Within DFT (LDA), a sulfur-on-selenium substitution (next to 1 Mn and 3 Sb) in Mn1 Sb4 Se7 [C2/m] (site fraction 1/21) (remark: not the ground state; doubtful: the cells may differ in a second way, such as a distortion that only some of them made, so their differences needn't come from the stated change) is found to have a calculated gap between filled and empty levels of 0.090 eV.
An arsenic-on-tellurium substitution (site 2 of 4) in Hg2 S1 Te2 Zn1 [Cm] (25% As doping) was studied in DFT-HSE06, where its calculated gap between filled and empty levels equals 0.000 eV.